{"formula": "amorphous Al2O3 with 7.2 OH per 100 Å² of surface", "case": "reaction [C6H4N3]* + MoO2Cl2 → Cl* + [C6H4N3]MoO2Cl at a full inhibitor layer of benzotriazole (bound by benzotriazole + OH* → C6H4N3* + H2O; 3.6 per nm²), less one molecule per cell,, 1.11 nm² surface unit cell", "xc": "HSE06-D3(BJ)//r²SCAN+rVV10", "remark": "not checked against measurements; one patch of a glass that a learned potential made; the slab has a lower form", "ΔE, separated reactants → adsorbed products [eV]": -0.23, "reaction energy including product desorption, relative to the separated reactants [eV]": 0.82}
{"formula": "reaction Ir(C2H4)(Cp)* → Ir(Cp)* + C2H4* on Al/Ir-terminated IrAl(110)", "xc": "optB88-vdW//rev-vdW-DF2", "remark": "this method puts whole depositions too far uphill", "ΔE of reaction with adsorbates at infinite separation [eV]": -0.46}
{"formula": "HCN* → CN* + H* on Co/Si-terminated CoSi(100)", "xc": "RPBE//rev-vdW-DF2", "remark": "not checked against measurements", "ΔE of reaction with adsorbates at infinite separation [eV]": 0.09}
{"formula": "NiF2* → NiF* + F* on Ni/Si-terminated NiSi(111)", "xc": "RPBE//rev-vdW-DF2", "remark": "this method puts whole depositions too far uphill; a bond is so stretched that an adsorbate may be little more than its pieces", "ΔE of reaction with adsorbates at infinite separation [eV]": -1.27}
{"formula": "hydroxylated monoclinic HfO2(-111), with 2.3 terminal OH and 2.3 bridging OH per nm²", "case": "reaction O-Hf(NMe2)3* → O-HfH(NMe2)2* + MeN=CH2 (β-hydride elimination; following O-H* + Hf(NMe2)4 → O-Hf(NMe2)3* + HNMe2; the grafted Hf is bonded to two O of the surface), 1.31 nm² cell", "xc": "rev-vdW-DF2//r²SCAN+rVV10", "remark": "not checked against measurements", "overall reaction energy, products separated [eV]": 2.36, "energy of reaction to the separated products, best of the sites examined [eV]": 2.13, "surface reaction energy excluding product desorption [eV]": 1.67, "E_des of the gaseous product [eV]": 0.69}
{"formula": "reaction tmeda* → CH3N(CH2)CH2CH2N(CH3)CH3* + H* on Al/Co-terminated CoAl(110)", "case": "tmeda: tetramethylethylenediamine", "xc": "r²SCAN+rVV10//rev-vdW-DF2", "remark": "not checked against measurements; the slab's lower magnetic state isn't used", "ΔE of reaction with adsorbates at infinite separation [eV]": -0.71}
{"formula": "HCOOH + Cl → HCOO + HCl reaction with all species adsorbed on Mo(321)", "xc": "rev-vdW-DF2", "remark": "not checked against measurements", "ΔE of reaction with adsorbates at infinite separation [eV]": 1.37}
{"formula": "CH2CCC + O → CHCCC + OH reaction with all species adsorbed on Ru(0001)", "xc": "r²SCAN+rVV10//rev-vdW-DF2", "remark": "not checked against measurements", "ΔE of reaction with adsorbates at infinite separation [eV]": 0.61}
{"formula": "reaction Cu(acac)* → Cu* + acac* on Al-terminated θ-CuAl2(001)", "case": "acac: acetylacetonate", "xc": "rev-vdW-DF2", "remark": "this method puts whole depositions too far uphill; the surface itself rearranges", "ΔE of reaction with adsorbates at infinite separation [eV]": -0.25}
{"formula": "dissociation of adsorbed CH3CHCH2 into adsorbed CH3CHCH and H on Rh(111)", "xc": "RPBE//rev-vdW-DF2", "remark": "not checked against measurements", "ΔE of reaction with adsorbates at infinite separation [eV]": -0.02}
{"formula": "Si(100)-(2×1), with one Cl on each dimer atom", "case": "reaction Cl* + SiHCl3 → H* + SiCl4, 1.18 nm² cell", "xc": "optB88-vdW//r²SCAN+rVV10", "remark": "not checked against measurements", "ΔE, separated reactants → adsorbed products [eV]": -0.37, "reaction energy including product desorption, relative to the separated reactants [eV]": 0.07, "product desorption energy [eV]": 0.44}
{"formula": "amorphous SiO2 with 4.1 OH per 100 Å² of surface", "case": "reaction O-H* + HfCp(NMe2)3 → O-Hf(C5H5)(NMe2)2* + HNMe2 (HfCp(NMe2)3 = (cyclopentadienyl)tris(dimethylamido)hafnium) at a full inhibitor layer of butanoic acid (bound by nPrCOOH + OH* → C4H7O2* + H2O; 3.4 per nm²), 1.45 nm² surface unit cell", "xc": "optB88-vdW//r²SCAN+rVV10", "remark": "not checked against measurements; one patch of a glass that a learned potential made; the separated products may be too high; the slab has a lower form", "reaction energy including product desorption, relative to the separated reactants [eV]": -0.24}
{"formula": "amorphous MoO3 with 4.1 OH per nm² (a model of molybdenum's native oxide)", "case": "reaction HfCp2Me2 → HfC12H16* (in which its Hf-C bond parts; HfCp2Me2 = bis(cyclopentadienyl)dimethylhafnium), 1.46 nm² cell", "xc": "HSE06-D3(BJ)//r²SCAN+rVV10", "remark": "not checked against measurements; one patch of a glass that a learned potential made", "ΔE, separated reactants → adsorbed products [eV]": -3.88}
{"formula": "bare W(110)", "case": "reaction Mo(MeCp)(CO)2(NO) → O* + C8H7MoNO2* (Mo(MeCp)(CO)2(NO) = dicarbonyl(methylcyclopentadienyl)(nitrosyl)molybdenum) at a full inhibitor layer of acetylacetone (enol) (bound by Hacac → C5H7O2* + ½ H2; 2.7 per nm²), less one molecule per cell,, 1.48 nm² cell", "xc": "rev-vdW-DF2//r²SCAN+rVV10", "remark": "not checked against measurements", "ΔE, separated reactants → adsorbed products [eV]": -8.70}
{"formula": "TiN(100) (clean surface)", "case": "reaction SiH2I2 → SiH2I* + I* at a full inhibitor layer of aniline (bound by aniline → C6H6N* + ½ H2; 4.5 per nm²), 1.78 nm² surface unit cell", "xc": "rev-vdW-DF2//r²SCAN+rVV10", "remark": "not checked against measurements", "ΔE, separated reactants → adsorbed products [eV]": 0.50}
{"formula": "bare Cu(111)", "case": "reaction [C2H3O2]* + AlMe3 → Me* + [C2H3O2]AlMe2* (AlMe3 = trimethylaluminium) at a full inhibitor layer of acetic acid (bound by AcOH → C2H3O2* + ½ H2; 6.7 per nm²), 1.48 nm² cell", "xc": "optB88-vdW//r²SCAN+rVV10", "remark": "not checked against measurements", "ΔE, separated reactants → adsorbed products [eV]": -1.51}
{"formula": "reaction cyclo[CH2CH2CHCHCH]* → CpH* + H* on Si-terminated IrSi(011) (axes b < a < c)", "xc": "r²SCAN+rVV10//rev-vdW-DF2", "remark": "not checked against measurements", "ΔE of reaction with adsorbates at infinite separation [eV]": -0.05}
{"formula": "a-SiN:H ([H] = 20 at.%, cell composition Si44N62H26)", "case": "reaction Si-H + H2S → Si-SH + H2 of one molecule with one Si-H bond, one representative 1.48 Å bond, attacked Si coordinated by 1 H and 3 N, leaving H by 1 Si", "xc": "rev-vdW-DF2 on r²SCAN+rVV10 geometries", "remark": "the same calculation in r2SCAN+rVV10 missed its lab check on reaction energies; the glass is a bond-switching model", "ΔE_rxn (vs. free molecule + empty glass, by-product removed to the gas phase, negative = favourable) [eV]": -0.16}
{"formula": "amorphous Ta2O5 with 4.7 OH per 100 Å² of surface", "case": "reaction [C2H3O2]* + Ru(tmm)(CO)3 → [C2H3O2]Ru(tmm)(CO)2* + CO (Ru(tmm)(CO)3 = tricarbonyl(trimethylenemethane)ruthenium) at a full inhibitor layer of acetic acid (bound by AcOH + OH* → C2H3O2* + H2O; 3.9 per nm²), less one molecule per cell,, 1.27 nm² surface unit cell", "xc": "HSE06-D3(BJ)//r²SCAN+rVV10", "remark": "not checked against measurements; one patch of a glass that a learned potential made; the slab has a lower form", "ΔE, separated reactants → adsorbed products [eV]": 0.11, "reaction energy including product desorption, relative to the separated reactants [eV]": 0.37}
{"formula": "reaction Ir(MeCp)* + O* → Ir(cyclo[C(CH2)CHCHCHCH])* + OH* on Ir(111)", "xc": "rev-vdW-DF2", "remark": "this method puts whole depositions too far uphill", "ΔE of reaction with adsorbates at infinite separation [eV]": 0.37}
{"formula": "OH/NH-covered β-Si3N4(0001), with 6.0 OH nm⁻² and 6.0 NH nm⁻²", "case": "reaction N-H* + HfCl4 → N-HfCl3* + HCl, 1.50 nm² surface unit cell", "xc": "ωB97M-V//r²SCAN+rVV10", "remark": "not checked against measurements; other bonds change too; the slab has a lower form", "ΔE, separated reactants → adsorbed products [eV]": 0.00, "reaction energy including product desorption, relative to the separated reactants [eV]": 0.32, "product desorption energy [eV]": 0.32}
{"formula": "the reaction cyclo[C(CH2CH3)(SiH3)CHCHCHCH]* → cyclo[C(CH2CH3)(SiH2)CHCHCHCH]* + H* on Ni-terminated δ-Ni2Si(100) (axes b < a < c)", "xc": "optB88-vdW//rev-vdW-DF2", "remark": "not checked against measurements", "ΔE of reaction with adsorbates at infinite separation [eV]": -0.03}
{"formula": "amorphous Si2N2O", "case": "reaction Si-O + HF → Si-F + H-O of one molecule with one Si-O bond, mean over 3 typical bonds", "xc": "rev-vdW-DF2 on r²SCAN+rVV10 geometries", "remark": "the same calculation in r2SCAN+rVV10 missed its lab check on reaction energies; a learned potential made the glass; at some sites the attacked bond doesn't fully break", "reaction energy ΔE referenced to the isolated molecule and the bare glass, negative if favorable [eV]": 1.06}
{"formula": "reaction Ni(cyclo[CCHCHCHCH])(Cp)* → Ni(Cp)* + cyclo[CCHCHCHCH]* on Si-terminated NiSi2(111)", "xc": "RPBE//rev-vdW-DF2", "remark": "this method puts whole depositions too far uphill", "ΔE of reaction with adsorbates at infinite separation [eV]": -0.64}
{"formula": "otherwise H-covered Ge(001)-2×1", "case": "reaction SiH2Cl* + H* → SiH2* + HCl(g) (elimination from an adsorbed fragment; the group's Cl leaves with the other site's H) at neighbouring atoms of two dimers in one row (Ge-SiH2Cl and Ge-H), 2.56 nm² cell", "xc": "HSE06-D3(BJ)//r²SCAN+rVV10 with a ωB97M-V cluster correction", "remark": "not checked against measurements; the path's product lies well above the lowest", "overall reaction energy, products separated [eV]": 3.05, "surface reaction energy excluding product desorption [eV]": 2.73, "E_des of the gaseous product [eV]": 0.32}
{"formula": "amorphous SiO2 with one OH group to six Si (modelled as Si36O75H6)", "case": "reaction Si-O + H2O → Si-OH + H-O of one molecule with one Si-O bond, at one 1.63 Å bond picked for a low transition state, with the attacked Si bonded to 4 O, and the leaving O to 2 Si at an angle of 138° to the bond", "xc": "r²SCAN on r²SCAN+rVV10 geometries", "remark": "the same calculation in r2SCAN+rVV10 missed its lab check on reaction energies; the glass is a bond-switching model", "reaction energy ΔE referenced to the isolated molecule and the bare glass, negative if favorable [eV]": -0.15}
{"formula": "H-covered GaN(0001), strained by −1.5% in its plane", "case": "reaction H* + H* → H2(g) (recombinative desorption) at two neighbouring top atoms (Ga-H and Ga-H), θ_H = 0.75 ML, cell area 1.02 nm²", "xc": "RPBE//r²SCAN+rVV10", "remark": "not checked against measurements", "overall reaction energy, products separated [eV]": 1.98, "surface reaction energy excluding product desorption [eV]": 2.04, "E_des of the gaseous product [eV]": -0.05}
{"formula": "dissociation of adsorbed CH3N(C)CH2C(CH2)O into adsorbed CH3N(C)CH2C(CH)O and H on Ni(111)", "xc": "RPBE//rev-vdW-DF2", "remark": "not checked against measurements", "ΔE of reaction with adsorbates at infinite separation [eV]": 0.12}
{"formula": "reaction tmm* → CH2C(CH)CH2* + H* on Al-terminated RuAl(100)", "case": "tmm: trimethylenemethane", "xc": "r²SCAN+rVV10//rev-vdW-DF2", "remark": "not checked against measurements", "ΔE of reaction with adsorbates at infinite separation [eV]": 0.96}
{"formula": "reaction TaI* → Ta* + I* on N-terminated ε-TaN(10-11)", "xc": "rev-vdW-DF2", "remark": "this method puts whole depositions too far uphill", "ΔE of reaction with adsorbates at infinite separation [eV]": 0.25}
{"formula": "Nb(110) with 4.9 Cl/nm² on the terrace", "case": "etch step *NbCl2 + *Cl → NbCl3(g) (the Nb is an adatom, and takes Cl from the terrace), surface unit cell of 1.23 nm²", "xc": "r²SCAN+rVV10", "remark": "not checked against measurements", "reaction energy excluding product desorption [eV]": 0.14}
{"formula": "dissociation of adsorbed SiF3 into adsorbed SiF2 and adsorbed F on the Ru/Si-terminated (110) surface of CsCl-type RuSi", "xc": "r²SCAN+rVV10//rev-vdW-DF2", "remark": "not checked against measurements", "ΔE of reaction with adsorbates at infinite separation [eV]": 0.76}